AM05 gives Zr₂C (dizirconium carbide) (space group P-3m1) a computed band gap Eg of 0.00 eV.

DFT-PBEsol gives PNO (space group P3₂) a computed band gap Eg of 5.33 eV.